trigonal MoW2 (#164) / r2SCAN meta-GGA / ρλ figure of merit for basal-plane transport 7.846 10⁻¹⁶ Ω m² / ρ0λ along c 7.669 10⁻¹⁶ Ω m²
tetragonal AlNbRhRu (#99) / r2SCAN meta-GGA / ρλ figure of merit for basal-plane transport 10.39 10⁻¹⁶ Ω m² / ρ0λ along c 12.29 10⁻¹⁶ Ω m²
2H-Ag, biaxially strained by +0.5% in the (0001) plane / r2SCAN meta-GGA / ρλ figure of merit for basal-plane transport 8.362 10⁻¹⁶ Ω m² / ρ0λ along c 8.788 10⁻¹⁶ Ω m² / average of the two in-plane principal stresses (tension taken as positive) 0.840 GPa
hexagonal AgIr (#187) / BLYP / ρλ figure of merit for basal-plane transport 6.054 10⁻¹⁶ Ω m² / ρ0λ along c 17.30 10⁻¹⁶ Ω m²
hexagonal Si2WZr (#187) / r2SCAN meta-GGA / ρλ figure of merit for basal-plane transport 9.966 10⁻¹⁶ Ω m² / ρ0λ along c 12.17 10⁻¹⁶ Ω m²
B2 AgMg (#221), +4.5% (001) biaxial strain, out-of-plane dimension fixed / r2SCAN meta-GGA / ρλ figure of merit for basal-plane transport 9.610 10⁻¹⁶ Ω m² / ρ0λ along c 9.639 10⁻¹⁶ Ω m² / strain energy 30.42 meV per atom / average of the two in-plane principal stresses (tension taken as positive) 5.546 GPa
NaCl-type AsSn, +2% axial strain along [001] at fixed cross-section / r2SCAN meta-GGA / ρλ figure of merit for basal-plane transport 9.641 10⁻¹⁶ Ω m² / ρ0λ along c 9.779 10⁻¹⁶ Ω m² / strain energy 4.385 meV per atom / σ (uniaxial, tension positive) 2.795 GPa
tetragonal CN2Nb3 (#139) / GGA-PBEsol / ρλ figure of merit for basal-plane transport 4.974 10⁻¹⁶ Ω m² / ρ0λ along c 7.189 10⁻¹⁶ Ω m² / Voigt-Reuss-Hill Poisson ratio ν_VRH 0.272 / longitudinal acoustic velocity (polycrystalline average) 8.170 km s⁻¹ / transverse sound velocity vt of the polycrystalline aggregate 4.573 km s⁻¹ / Debye temperature derived from elastic moduli 687.9 K